DFT results

* Re at the Σ3 (112)[1-10] symmetric tilt grain boundary in fcc Cu, one solute atom per 0.63 nm²: DFT (r2SCAN) (remark: only its sign was checked against measurements) change in ideal work of separation per segregant atom, Rice-Wang thermodynamic model, segregant at its most favourable site on either fracture surface (negative if embrittling) 0.11 eV, ΔW_sep per unit area with the solute on its preferred fracture surface, at the most stable site 0.03 J/m^2
* N₂H₄* dissociating into NH₂NH* and H* on Mo (110) precovered with 1.1 methylbenzene per square nanometre, supercell area of 1.75 nm²: r²SCAN+rVV10//rev-vdW-DF2 (remark: the same calculation in rev-vdW-DF2 missed its lab check on clean surfaces' barriers; the clean surface's cell may differ in width) ΔE_a,app (covered − clean), with gas-phase reference states 0.15 eV
* amorphous In-Ga-Zn oxide (In:Ga:Zn = 1:2:1), Ga atom (bonded to 4 O; to 5 O without the defect; 2.36 Å from the defect) at interstitial H (charge -1; as a hydroxyl; nearest metals Ga at 2.4 Å, Ga at 2.4 Å, In at 2.8 Å, Ga at 2.9 Å and Ga at 3.0 Å): DFT (r2SCAN) (remark: such values missed their lab check; a learned potential made the glass; it may ionize in a larger cell; metals trap two of the electrons, and in HSE06 such forms are almost never as stable as charge +1; includes a lasting rearrangement of the glass) gallium-71 quadrupolar coupling C_Q 10.3 MHz, electric field gradient asymmetry parameter 0.22
* amorphous In-Ga-Zn oxide (In:Ga:Zn = 1:4:1), In atom (bonded to 5 O; 2.91 Å from the defect) at interstitial H (charge -1; as a hydroxyl; nearest metals Ga at 2.5 Å, Ga at 2.5 Å, Ga at 2.7 Å, Ga at 2.9 Å and Zn at 2.9 Å): DFT (r2SCAN) (remark: such values missed their lab check, which had only other elements; a learned potential made the glass; metals trap two of the electrons, and in HSE06 such forms are almost never as stable as charge +1; includes a lasting rearrangement of the glass) indium-115 quadrupolar coupling C_Q -239 MHz, electric field gradient asymmetry parameter 0.32
* Sc/Mo-substituted TiO₂ with the α-PbO₂ crystal structure (2 Ti-site Sc and 1 Ti-site Mo per 16 f.u.), relaxed to zero stress, lowest-energy configuration sampled, SG P1: HSE06 on r²SCAN+rVV10 geometries (remark: not checked against measurements; the α-PbO2-type cell's phonons weren't tested) theoretical band gap 3.67 eV
* amorphous ternary oxide containing indium and gallium in a mole ratio of 1 to 2, O atom (bonded to 3 In at 2.04 to 2.16 Å), quenched, defect-free, sample ID 4: DFT (r2SCAN) (remark: such values missed their lab check; a learned potential made the glass) electric quadrupole coupling constant C_Q of the O-17 nucleus 5.00 MHz, electric field gradient asymmetry parameter 0.77
* m-HfO₂, (Ta_Hf + Ca_Hf) complex, charge -2, spin 1/2, about C1 symmetry, nucleus: Ta with 7 O at 1.96 to 2.26 Å, part of the defect and with the most spin: r²SCAN on HSE06 geometries integrated spin magnetization in the atom's Voronoi volume 0.625 electrons
* ordered Hf₀.₅Zr₀.₅O₂ (space group Pc, #7), (V_Zr + V_O) complex, O position, neighbour shell 2 Hf + 1 Zr averaging 2.11 Å, spin moment 0 μB at q = +2, 1 μB at q = +1, metastable at q = +2: DFT (r2SCAN) (remark: a lower electronic state was found; one charge would lose its carrier to a band; one vibration describes it poorly; from an extrapolated curve; such barriers missed their lab check, and real ones can be far lower) classical electron capture barrier at charge +2 from the configuration coordinate diagram 1.04 eV
* reaction (Cp)* → cyclo[CCHCHCHCH]* + H* on Si-terminated NiSi2(111) precovered with 5.2 CH3 per nm², supercell area of 1.15 nm²: rev-vdW-DF2 d_TS(C-H), breaking bond 1.71 Å, absolute value of the transition-state imaginary frequency, frozen slab 891 cm⁻¹, net QTAIM charge on the adsorbate in the transition state -1.56 e, zero-point energy contribution to the forward activation barrier -0.18 eV
* pristine Al(111), surface Al atom (bonded to 9 Al, and to Al of the adsorbate; 0.1 Å below the adsorbate-free surface's top heavy atom; one of 2 alike) beside the adsorbed product of the step AlCl3 → AlCl2* + Cl*, adsorbed at an areal density of 0.91/nm²: PBEsol ΔSCF on r²SCAN+rVV10 geometries (remark: its lab check passed, but had no case like this; the product may have lower forms) BE(Al 2p3/2) relative to the Fermi edge with single-line experimental calibration 72.46 eV, Al 2p3/2 CLS relative to the substrate component -0.19 eV
* orthorhombic (Pca2_1) HfO₂(001) ferroelectric capacitor with Ir(110) electrodes at zero bias, 8 cation planes thick, fcc Ir strained to fit the film, abrupt single-domain model, polarization counted from cubic fluorite, polarized from bottom to top, with one O moved from the film's outermost layer into the electrode at the top interface, one per 79 Å², neutral cell: r²SCAN+rVV10 (remark: not checked against measurements; an electrode reconstructed; the defect may be spread over several sites) distance between the vacant site and its nearest O neighbour in the relaxed structure 2.10 Å, distance between the vacant site and its nearest Ir neighbour in the relaxed structure 1.73 Å, distance between the vacant site and its nearest Hf neighbour in the relaxed structure 1.78 Å, relaxed d_min(O–Ir) for the moved O 1.96 Å
* amorphous ternary oxide containing gallium and zinc in a mole ratio of 1 to 1, O atom (bonded to 2 Ga and 1 Zn; 3.62 Å from the defect) at an O vacancy (charge 0; the missing O was bonded to 4 Zn; nearest metals Zn at 1.8 Å, Zn at 1.8 Å, Zn at 1.9 Å, Zn at 3.0 Å and Ga at 3.3 Å): HSE06 on r²SCAN geometries (remark: such values missed their lab check; a learned potential made the glass) electric quadrupole coupling constant C_Q of the O-17 nucleus 5.86 MHz
* Pb adatom on Nb(110): RPBE (remark: the same calculation in r2SCAN+rVV10 missed its lab check on barriers) surface migration energy by the hopping mechanism, easiest direction 0.148 eV
* α-cristobalite SiO2(101) with 4.9 single silanols per nm², reaction O-Cu(dmap)* + H2 → O-CuH* + Hdmap (co-reactant's ligand exchange; following O-H* + Cu(dmap)2 → O-Cu(dmap)* + Hdmap; the grafted Cu is bonded to one O and one OH of the surface; dmap = 1-dimethylamino-2-propoxo), 1.63 nm² cell: r²SCAN+rVV10 (remark: the reference surface relaxed to a lower form) interatomic distance of the newly created Cu-H bond in the reaction product 1.50 Å
* reaction SiH3CH3* → CH3* + SiH3* on Si-terminated CoSi2(111) precovered with 0.7 iPr-dad per nm², 1.49 nm² cell, iPr-dad: 1,4-diisopropyl-1,4-diazabutadiene: harmonic transition-state theory on RPBE//rev-vdW-DF2 (remark: the reactant is unbound in this method, so this means little) lg(k_fwd/s⁻¹) at 200 °C -11.6, lg(k_fwd/s⁻¹) at 300 °C -7.6, lg(k_fwd/s⁻¹) at 400 °C -4.7
* 4H-SiC, Ru_Si defect, 4H polytype, charge +1, spin 1/2, on the hexagonal site of Si, about C1 symmetry, nucleus: Si with 4 C at 1.87 to 1.92 Å, 3.1 Å from the atom with the most spin: hybrid DFT (HSE06) (remark: sensitive to the k-mesh; the isotropic part lacks core polarization) ²⁹Si principal hyperfine coupling constant (smallest in magnitude) -27.3 MHz, median-magnitude eigenvalue of A(²⁹Si) -27.5 MHz, largest-magnitude principal value of the ²⁹Si hyperfine tensor -39.4 MHz